Q: What does rev-vdW-DF2 give for the band of the Si-O stretch of OH bonded to Si (mixed with the bend of OH bonded to Si; motion of the slab's own bonds; 5 modes per cell) at the reacting site before the step O-SiMe3* + HfCl4 → O-HfCl3* + SiMe3Cl (earlier: SiMe3(NMe2) binds at O-H and loses NMe2 as HNMe2) on low-cristobalite SiO2(101) (single-silanol coverage: 4.9 nm⁻²) (1.6 nm² per periodic cell) (remark: such values missed their lab check in r2SCAN+rVV10)?
A: The harmonic wavenumber (intensity-weighted mean) is 895 cm-1.

Task: estimate the DFT (PBEsol) result for the band of the O-H stretch of weakly hydrogen-bonded OH bonded to two Hf (the lower in wavenumber of 2 such; one mode per cell) at the reacting site before the step O-HfCl3* + H2O → O-HfCl2(OH)* + HCl (earlier: HfCl4 binds at O-H and loses Cl as HCl) on a-HfO2 (6.7 OH/nm²) (1.2 nm² per periodic cell) (remark: such values missed their lab check in r2SCAN+rVV10; one small patch, and a learned potential made the glass).
Answer: harmonic wavenumber 3469 cm-1

Q: What does DFT (PBEsol) give for the band of the bend of OH bonded to Al and In (the lower in wavenumber of 2 such; one mode per cell) at the reacting site before the step O-H* + O-AlCl2* → (O)2AlCl* + HCl (earlier: AlCl3 monomer binds at O-H and loses Cl as HCl) on a-InGaZnO4 (6.9 OH/nm²) (1.2 nm² per periodic cell) (remark: such values missed their lab check in r2SCAN+rVV10; one small patch, and a learned potential made the glass; other bonds also changed, which the equation doesn't show)?
A: The harmonic wavenumber is 964 cm-1.

Q: What does r2SCAN+rVV10 give for the band of the antisymmetric Si-C stretch of C bonded to four Si (the higher in wavenumber of 2 such; one mode per cell) at the reacting site after the step Si2H6(g) → Si2H5* + H* (at the two atoms of one dimer (bare Si and bare C)) on clean Si(001)-2×1 (2.4 nm² cell) (remark: the product may have lower forms; less sure, as it couples to atoms that were held)?
A: The harmonic wavenumber is 636 cm-1.